Computed values

PBEsol run on barium palladium arsenide BaPdAs (P6̄m2, No. 187) finished: formation energy = -0.95 eV/atom